First-principles data

Ga2La3Pt4 (space group C2/m) by r2SCAN -> ε2^inter(0.5 eV) 82, ε2^inter(0.75 eV) 44, ε2^inter(1 eV) 32, ε2^inter(1.25 eV) 25, ε2^inter(1.5 eV) 19, ε2^inter(2 eV) 13